crystal	space group	case	functional	result
ordered Hf<sub>0.75</sub>Zr<sub>0.25</sub>GeSb	I4mm	at a pressure of 3 GPa	r2SCAN meta-GGA	density of states within about 0.4 eV of the Fermi level 0.312 states/eV per atom
Ag10 In1 Sn1	C2/m	(001) biaxial strain, ε = -1.5%	r2SCAN meta-GGA	density of states within about 0.4 eV of the Fermi level 0.279 states/eV per atom; mean in-plane stress, positive in tension -0.835 GPa
Mn1 Ti2 V2	I4/mmm	-	DFT (PBEsol)	density of states within about 0.4 eV of the Fermi level 1.371 states/eV per atom
N1 O1 Sc2	C2/m	-	SCAN	density of states within about 0.4 eV of the Fermi level 0.270 states/eV per atom
Ge1 La1 Ru1	P4/nmm	-	DFT-LDA	density of states within about 0.4 eV of the Fermi level 0.713 states/eV per atom
Fe1 Pt2 Ti1	Fmmm	-	DFT (PBEsol)	density of states within about 0.4 eV of the Fermi level 0.658 states/eV per atom; spin polarisation near the Fermi level -39.37 %; largest spin moment on one atom 2.583 μB
Ag1 Au1 Ba1 Ge2	F222	-	HSE06 hybrid DFT	density of states within about 0.4 eV of the Fermi level 0.323 states/eV per atom
Ag4 Cu1	Fmmm	-	HSE12s	density of states within about 0.4 eV of the Fermi level 0.228 states/eV per atom
ordered TiSi<sub>0.5</sub>Ge<sub>0.5</sub>	Pm	-	DFT-LDA	density of states within about 0.4 eV of the Fermi level 0.453 states/eV per atom; energy of mixing from TiSi and TiGe in the Cmcm structure 10.50 meV/atom
Si5C	P-6m2	-1% uniaxial strain along [1-100]	SCAN	density of states within about 0.4 eV of the Fermi level 0.108 states/eV per atom
NbS<sub>2</sub> (niobium disulphide)	C2/m	-	rVV10	density of states within about 0.4 eV of the Fermi level 0.556 states/eV per atom; highest zone-centre vibration of the computed cell 376.4 cm⁻¹
N3 Nb1 Ti1 Zr1	P312	-	SCAN	density of states within about 0.4 eV of the Fermi level 0.508 states/eV per atom
InPb	Fddd	-	HSE06 hybrid DFT	density of states within about 0.4 eV of the Fermi level 0.441 states/eV per atom
TiTe<sub>2</sub> (titanium ditelluride)	Cm	-	SCAN+rVV10	density of states within about 0.4 eV of the Fermi level 0.561 states/eV per atom
Al1 Co2 Si1	P4/mmm	-	HSE06 hybrid DFT	density of states within about 0.4 eV of the Fermi level 0.192 states/eV per atom; spin polarisation near the Fermi level 26.19 %; highest zone-centre vibration of the computed cell 422.2 cm⁻¹; largest spin moment on one atom 0.907 μB; energy of mixing from CoSi and CoAl in the Pm-3m structure -104.9 meV/atom
Al2 Mn1 Pd9	P-3m1	-	rVV10	density of states within about 0.4 eV of the Fermi level 0.797 states/eV per atom; spin polarisation near the Fermi level 5.74 %; largest spin moment on one atom 3.758 μB
Co1 Cu2 Ni1 Ru2 Ti6	I4mm	-	SCAN	density of states within about 0.4 eV of the Fermi level 0.861 states/eV per atom
Zr<sub>2</sub>C (dizirconium carbide)	C2/m	-	r2SCAN meta-GGA	density of states within about 0.4 eV of the Fermi level 0.560 states/eV per atom; highest zone-centre vibration of the computed cell 570.5 cm⁻¹
Mn3PdPt2Ni6	C2/m	-	r2SCAN+rVV10	density of states within about 0.4 eV of the Fermi level 0.629 states/eV per atom; spin polarisation near the Fermi level -26.01 %; largest spin moment on one atom 3.811 μB; energy of mixing from MnPtNi2 and MnPdNi2 in the P4/mmm structure -1.582 meV/atom
Cu4 Ni1	C2/m	-	HSE06 hybrid DFT	density of states within about 0.4 eV of the Fermi level 0.321 states/eV per atom
As1 In3 S2	C2/m	-	HSE06 hybrid DFT	density of states within about 0.4 eV of the Fermi level 0.210 states/eV per atom
Pt2InF8	C2/m	+3% biaxial strain in the (010) plane, other dimensions held	DFT-LDA	density of states within about 0.4 eV of the Fermi level 0.253 states/eV per atom
Pd2 Pt1 Se3 Te3	R3	-	HSE06 hybrid DFT	density of states within about 0.4 eV of the Fermi level 0.311 states/eV per atom; highest zone-centre vibration of the computed cell 212.0 cm⁻¹; energy of mixing from PdTeSe and PtTeSe in the P3m1 structure 4.745 meV/atom
Y3PdLiAg	I4/mmm	-	DFT-LDA	density of states within about 0.4 eV of the Fermi level 0.871 states/eV per atom